Calculated properties

[HISS + one-dimensional multiphonon theory with HSE06 coupling] monoclinic indium gallium zinc oxide (#10), Pt-on-Ga substitution (Pt(Ga)), cation-ordered structure, total magnetic moment 1 μB for q = +2 and 0 μB for q = +1 (remark: such values missed their lab check badly, and real capture can be far faster): direct multiphonon capture cross-section at 300 K (hole capture at charge +1) = 6.3e-19 cm²